First-principles data

Zr$_{2}$SiN in P6$_{3}$/mmc, neutral Va$_{\mathrm{N}}$, N-rich | r2SCANh | formation energy 3.84 eV
Mg4ZnS5 in I-4 | r2SCAN | density 2.43 g/cm³ | energy above competing phases 32 meV/atom | cohesive energy 3.81 eV/atom
zinc-blende AlP in F$\bar{4}$3m | DD-r2SCANH | excess of the least direct gap over the band gap by DD-r2SCANH 2.02 eV
Ba$_{2}$SbH in R$\bar{3}$m | r2SCAN+rVV10 | density 5.05 g/cm³ | energy above competing phases 202 meV/atom | cohesive energy 3.32 eV/atom
LiBC4N4 in P-43m | r2SCAN | density 1.22 g/cm³ | energy above competing phases 445 meV/atom | cohesive energy 5.76 eV/atom; vs measured: density = 1.228 g/cm³ (cubic, calculated from X-ray cell)
Fe$_{2}$Co$_{3}$Si in Cmmm | r2SCAN | mean energy of a set of vacancies 1.44 eV
Cu$_{4}$ZrTe$_{4}$ in P$\bar{4}$3m | r2SCAN | density 6.33 g/cm³ | energy above competing phases 58 meV/atom | cohesive energy 3.74 eV/atom
Sr$_{2}$Mg$_{2}$Al$_{15}$(10$\bar{1}$1) slab in R$\bar{3}$m | r2SCAN | work function 3.66 eV